Task: estimate the PBEsol result for tetragonal MgZn₂O₃ in #139 (-1.6% biaxial strain in the (001) plane).
Answer: strain-induced change in total energy 4.591 meV/atom and direction-averaged in-plane stress σip (positive for tension) -4.715 GPa

Task: estimate the r²SCAN result for monoclinic RbLiZnS₂ in #15 (+1.5% biaxial strain in the (100) plane).
Answer: strain-induced change in total energy 1.924 meV/atom and direction-averaged in-plane stress σip (positive for tension) 0.907 GPa

Q: What does rMS-RPBEl give for rhombohedral ordered Sc₀.₅In₀.₂₅Al₀.₂₅N in #166 (-0.75% biaxial strain in the (0001) plane)?
A: The strain-induced change in total energy is 2.154 meV/atom and the direction-averaged in-plane stress σip (positive for tension) is -3.717 GPa.

Task: estimate the rVV10 result for orthorhombic LaBrI₂ in #63 (+3% biaxial strain in the (010) plane).
Answer: strain-induced change in total energy 12.56 meV/atom and direction-averaged in-plane stress σip (positive for tension) 1.709 GPa

Q: What does SevenNet-0 (machine-learned potential) give for orthorhombic VRh in #65 (+1.5% biaxial strain in the (100) plane)?
A: The strain-induced change in total energy is 3.423 meV/atom and the direction-averaged in-plane stress σip (positive for tension) is 2.685 GPa.

Task: estimate the SevenNet-0 (machine-learned potential) result for rhombohedral NaRhF₆ in #148 (-1.6% biaxial strain in the (0001) plane) (remark: doubtful: it relaxed to a cell whose proportions differ from the given one's by over 8%).
Answer: strain-induced change in total energy 0.226 meV/atom and direction-averaged in-plane stress σip (positive for tension) -0.146 GPa

Task: estimate the rVV10 result for cinnabar (HgS) in P3221 (+2.25% shear strain between [0001] and [1-100]).
Answer: strain-induced change in total energy 0.716 meV/atom and τ_shear 0.409 GPa

Task: estimate the MACE-MPA-0 (machine-learned potential) result for tetragonal B₂AsN in #115 (+1.5% biaxial strain in the (001) plane, other dimensions held) (remark: doubtful: it relaxed to a cell whose proportions differ from the given one's by over 8%).
Answer: strain-induced change in total energy 5.405 meV/atom and direction-averaged in-plane stress σip (positive for tension) 5.892 GPa